Simulation summary

Task: estimate the DFT-r2SCAN result for Sc/W co-doped tetragonal ZrO<sub>2</sub> (P42/nmc) with 6.25% Sc and 3.12% W on the cation sites (stress-free, one quasi-random Zr29Sc2WO64 cell) (remark: not checked against measurements; the cell is held, and may deform if free).
Answer: mean high-frequency relative permittivity 5.06

Task: estimate the LAK on r²SCAN geometries result for an O atom (bonded to 2 Ga and 2 Zn; 3.40 Å from the defect) at interstitial H (charge +1; as a hydroxyl; nearest metals Ga at 2.5 Å, Zn at 2.6 Å, Zn at 2.7 Å, Ga at 2.8 Å and Zn at 3.0 Å) in amorphous gallium zinc oxide with an atomic Ga:Zn ratio of 1:2 (remark: such values missed their lab check; a learned potential made the glass; includes a lasting rearrangement of the glass).
Answer: ¹⁷O QCC (C_Q) 3.01 MHz

Task: estimate the RPBE on r²SCAN geometries result for vacancy-mediated migration of Ag in ZrC [#225] (on Zr's site, paired with a vacancy of Zr) (remark: not checked against measurements; a lower resting form isn't counted; an upper bound; a lower path may be missing; activation energies built on it missed their lab check).
Answer: E<sub>m</sub> (3D) 4.14 eV and peak energy of the highest impurity–vacancy exchange step, measured from the most strongly bound impurity–vacancy pair 3.37 eV

Q: What does RPBE//r²SCAN+rVV10 give for the reaction HCl(g) → Cl(surface) + 1/2 H2(g) on W(110) precovered with 0.5 ML O in threefold hollow sites (2×1), with 7.1 Cl/nm² then adsorbed (1.13 nm² cell) (remark: r2SCAN+rVV10 missed its lab check; a rebuilt layer, which a real surface needn't reach)?
A: The ΔE<sub>r</sub> averaged over coverage from 0 to this value is -0.39 eV.

Task: estimate the optB88-vdW//rev-vdW-DF2 result for the reaction Ni(iPr-dad)2* → Ni(iPr-dad)* + iPr-dad* on Ni/Si-terminated NiSi(111) precovered with 2.6 H per nm² (1.54 nm² cell, iPr-dad: 1,4-diisopropyl-1,4-diazabutadiene) (remark: the same calculation in rev-vdW-DF2 missed its lab check on clean surfaces' barriers; the layer rearranges into a higher form than its reference, and a lower one may exist; the clean surface's value is doubtful; DFT didn't follow the whole path; the saddle is mainly another motion than the bond's breaking; it binds differently on the clean surface).
Answer: transition-state destabilisation relative to the clean surface, both energies referenced to the gas (positive = less stable) 1.13 eV

Q: What does LC-ωPBE-D3(BJ)/SMD//B3LYP-D4 give for the aqueous cleavage of the Si-Si bond of SiH(OSiH3)2-SiH3 (a cluster model of silicon's native oxide) by water (helped by H3PO4) (3 further explicit waters, etchant at 1 mol/L, associative path) (remark: this method missed its lab check)?
A: The ΔG(separated reactants → reactant complex) at 25 °C is 31.4 kJ mol⁻¹, the ΔG‡(TS1) vs. separated reactants (Si–O formation + H transfer, 25 °C) is 87.7 kJ mol⁻¹, the Gibbs free energy change for forming the intermediate adduct from the separated reactants at 25 °C is 72.7 kJ mol⁻¹, the G<sub>rel</sub> of TS2 (Si–Si scission + 2 H transfers, 25 °C, zero at isolated reactants) is 119.3 kJ mol⁻¹ and the ΔG<sub>PC</sub> relative to isolated reactants (T = 25 °C) is -83.2 kJ mol⁻¹.

Task: estimate the rev-vdW-DF2 result for CH<sub>3</sub>CH(CH<sub>3</sub>)OH* → CH<sub>3</sub>CH(CH<sub>3</sub>)O* + H* on Ru(0001) at a precoverage of 1.3 COD per nm² (1.59 nm² cell, cod: 1,5-cyclooctadiene) (remark: this method missed its lab check on clean surfaces' barriers; any barrier to entering the layer is left out).
Answer: E<sub>TS</sub> − E(gas-phase reactant) -0.24 eV

Task: estimate the LAK on r²SCAN geometries result for an O atom (bonded to 1 In and 2 Ga; 2.97 Å from the defect) at interstitial H (charge +1; as a hydroxyl; nearest metals Zn at 2.4 Å, Zn at 2.5 Å, In at 2.5 Å, Ga at 2.7 Å and In at 2.7 Å) in amorphous In-Ga-Zn oxide (In:Ga:Zn = 2:1:3) (remark: such values missed their lab check; a learned potential made the glass; includes a lasting rearrangement of the glass).
Answer: ¹⁷O QCC (C_Q) 4.51 MHz

Task: estimate the LAK on r²SCAN geometries result for an O atom (bonded to 1 In and 3 Zn; 2.49 Å from the defect) at interstitial H (charge -1; as a hydroxyl; nearest metals Zn at 2.4 Å, Zn at 2.5 Å, Zn at 2.5 Å, Zn at 2.6 Å and In at 3.0 Å) in amorphous indium zinc oxide with an atomic In:Zn ratio of 2:1 (remark: such values missed their lab check; a learned potential made the glass; it may ionize in a larger cell; metals trap two of the electrons, and in HSE06 such forms are almost never as stable as charge +1; the sign means little, as η is near 1).
Answer: ¹⁷O QCC (C_Q) 2.57 MHz

Q: What does PBEsol ΔSCF on r²SCAN+rVV10 geometries give for an N atom (in a molecule with no bond to the surface; bonded to 2 N; accepting an H bond from N) of intact adsorbed benzotriazole on β-Si<sub>3</sub>N<sub>4</sub>(0001) slab terminated by 6.0 NH<sub>2</sub> and 6.0 NH per square nanometer of surface (coverage 0.67 per nm²) (remark: its lab check passed, but had no case like this)?
A: The N 1s BE (vs. E<sub>vac</sub> of the adsorbate-free surface, one-point calibration to experiment) is 404.52 eV and the binding energy offset of the nitrogen 1s photoemission peak from the substrate's own peak is 3.97 eV.

Task: estimate the HSE06 at r²SCAN's lattice result for Ge on Ga's site next to interstitial F in wurtzite GaN [P63mc] (charge 0, Cs symmetry, local vibrational mode: the 3rd highest of 8 found about its light atoms, mostly of atoms other than the defect's F) (remark: further local modes may be missing).
Answer: harmonic wavenumber 790 1/cm

Task: estimate the r²SCAN with HSE06 band edges result for interstitial Ag (Ag<sub>i</sub>) in c-BN (in the growth that favours it most, with chemical potentials relative to the elements of 0 eV for Ag) (remark: a lower state may be missing; not converged with the cell's size; the guest may have taken a host atom's site; not checked against measurements).
Answer: defect formation energy at the valence band maximum (q = +1) 16.79 eV, defect formation energy at the valence band maximum (q = -1) 23.01 eV and defect formation energy with E<sub>F</sub> halfway between the VBM and CBM 19.68 eV

Q: What does DFT-HSE06 give for Hf<sub>0.75</sub>Zr<sub>0.25</sub>O<sub>2</sub> with the monoclinic P21/c structure and 3.12% cationic substitution by Ti (stress-free, one quasi-random Hf23Zr8TiO64 cell) (remark: not checked against measurements)?
A: The mean high-frequency relative permittivity is 4.38.

Q: What does r²SCAN on r²SCAN+rVV10 geometries give for a Cl atom (bonded to Ge, and to Cu of the surface; one of 2 alike) of intact adsorbed GeCl2 on adsorbate-free Cu (111) facet (coverage 1.14 per nm²) (remark: at best metastable, as a reacted form is lower)?
A: The ground-state Bader charge of Cl is -0.56 e, the Bader charge of Cl with the core hole (hole charge included) is -0.03 e and the ΔN<sub>Bader</sub> of the adsorbate (core-hole state minus ground state, overestimates charge transfer) is 0.63.

Q: What does DFT-r2SCAN give for a self-supporting film (orientation (112), thickness 2.35 nm) of Al<sub>3</sub>Hf [#139] (D022 structure, 10 atomic layers, 300 K, current along [1-10]) (remark: not checked against measurements)?
A: The ballistic Landauer conductance per width is 9.23 G₀/nm, the area-normalized ballistic conductance is 0.304 ×10¹⁵ S/m², the specific ballistic conductance (G/A) divided by its bulk value is 0.654 and the σ/σ<sub>bulk</sub> (same constant τ) is 0.380.

Task: estimate the r²SCAN with HSE06 band edges result for interstitial Cr (Cr<sub>i</sub>) in Si<sub>2</sub>CN<sub>4</sub> [#41] (remark: a lower state may be missing; such peaks were too low in GaN).
Answer: photoluminescence peak energy for radiative recombination of a valence-band hole with the defect in charge state 0 1.44 eV